AlN in P63/mmc, started as NiAs type
functional: MEAM (force field)
total energy per atom referenced to the wurtzite (B4) structure: 222.7 meV/atom